First-principles data

Calculations on a cubic BeSe(110)/rhombohedral Bi₂Te₂Se(0001) stack with r²SCAN+rVV10 with HSE06 band edges yield a valence-band edge of BeSe above that of Bi₂Te₂Se of -1.08 eV and a conduction-band edge of BeSe above that of Bi₂Te₂Se of 1.96 eV. With r²SCAN+rVV10, we obtain for a tetragonal InGaP₂(001) [zincblende (100)]/orthorhombic AgCuS(110) junction, coincidence cell 2 a work of separation of 1.26 J/m2, a minimum distance across the interface d_min of 2.32 Å and an interface dipole potential step ΔV of -0.0629 eV. With r²SCAN+rVV10, we obtain for a hexagonal BaAgSb(101̄0)/cubic GaSb(110) junction a work of separation of 0.472 J/m2, a minimum distance across the interface d_min of 2.53 Å and an interface dipole potential step ΔV of -0.662 eV. Calculations on a hexagonal NiAs(101̄1)/monoclinic As₂Te₃(201) junction, coincidence cell 2 with r²SCAN+rVV10 yield a minimum distance across the interface d_min of 2.30 Å and an interface dipole potential step ΔV of 0.398 eV. Calculations on the β-Al0.5In0.25Ga1.25O3–β-(Al0.125Ga0.875)2O3 heterointerface grown on β-(Al0.125Ga0.875)2O3(010) with a dielectric-dependent hybrid + spin-orbit coupling (remark: this method failed a lab check: barrier for holes) yield a valence-band edge of β-Al0.5In0.25Ga1.25O3 above that of β-(Al0.125Ga0.875)2O3 of 0.0983 eV. Calculations on the cubic TiN(100)/cubic ScN(100) contact with r²SCAN+rVV10 with HSE06 band edges (remark: this method failed a lab check: a barrier's change between two metals on one substrate) yield a Schottky barrier height for electrons of -0.184 eV and a Schottky barrier height for holes of 1.11 eV. Calculations on the single-layer SnO/NbSe₂ interface with r²SCAN+rVV10 with HSE06 band edges (remark: this method failed a lab check: a barrier's change between two contacts, against spectra) yield a Schottky barrier height for electrons of 3.03 eV and a Schottky barrier height for holes of 0.962 eV. Calculations on the orthorhombic AuSn₄(010)/cubic ScN(100) contact with r²SCAN+rVV10 with HSE06 band edges (remark: this method failed a lab check: a barrier's change between two metals on one substrate) yield a Schottky barrier height for electrons of 0.454 eV and a Schottky barrier height for holes of 0.470 eV.